{"formula": "AsS3", "sg": "R32, #155", "xc": "r2SCAN+rVV10", "crystal density [g/cc]": 2.29, "energy relative to competing phases [meV/atom]": 91, "energy of cohesion [eV per atom]": 3.09}
{"formula": "Cs4La7Th5Ge10Se14", "sg": "P3m1, #156", "xc": "DFT-r2SCAN", "crystal density [g/cc]": 6.06, "energy relative to competing phases [meV/atom]": 129, "energy of cohesion [eV per atom]": 4.84, "D(E_F) [per eV per atom]": 0.14}
{"formula": "Th4Ni3Ge", "sg": "Pmm2, #25", "xc": "DFT-r2SCAN", "crystal density [g/cc]": 10.85, "energy relative to competing phases [meV/atom]": 54, "energy of cohesion [eV per atom]": 5.65, "D(E_F) [per eV per atom]": 0.77}
{"formula": "MnAlTi5TaO16", "sg": "P2, #3", "xc": "r2SCAN+U", "crystal density [g/cc]": 5.20, "energy relative to competing phases [meV/atom]": 26}
{"formula": "RbV4O10", "sg": "Immm", "xc": "DFT-r2SCAN", "crystal density [g/cc]": 2.39, "energy relative to competing phases [meV/atom]": 12, "energy of cohesion [eV per atom]": 5.73, "D(E_F) [per eV per atom]": 0.12}
{"formula": "Ca3GdCuPd11O16", "sg": "Cm, #8", "xc": "DFT-r2SCAN", "crystal density [g/cc]": 7.66, "energy relative to competing phases [meV/atom]": 12, "energy of cohesion [eV per atom]": 4.66, "D(E_F) [per eV per atom]": 0.13}
{"formula": "Mn3CuAl3Si", "sg": "Amm2, #38", "xc": "DFT-r2SCAN", "crystal density [g/cc]": 5.32, "energy relative to competing phases [meV/atom]": 50, "energy of cohesion [eV per atom]": 3.89, "D(E_F) [per eV per atom]": 0.41}
{"formula": "Yb3MnCo4Ni", "sg": "Imma, #74", "xc": "DFT-r2SCAN", "crystal density [g/cc]": 10.39, "energy relative to competing phases [meV/atom]": 47, "energy of cohesion [eV per atom]": 3.74, "D(E_F) [per eV per atom]": 1.30}
{"formula": "LaCoGe", "sg": "P213, #198", "xc": "DFT-r2SCAN", "crystal density [g/cc]": 7.26, "energy relative to competing phases [meV/atom]": 105, "energy of cohesion [eV per atom]": 4.71, "D(E_F) [per eV per atom]": 0.40}
{"formula": "CsNiV3O9", "sg": "P-6c2, #188", "xc": "DFT-PBEsol", "crystal density [g/cc]": 3.63}
{"formula": "TiWFe4Al2", "sg": "P4/mmm, #123", "xc": "DFT-r2SCAN", "crystal density [g/cc]": 8.76, "energy relative to competing phases [meV/atom]": 0, "energy of cohesion [eV per atom]": 5.05}
{"formula": "BeWN2", "sg": "P63mc, #186", "xc": "DFT-r2SCAN", "crystal density [g/cc]": 10.35, "energy relative to competing phases [meV/atom]": -92, "energy of cohesion [eV per atom]": 6.25}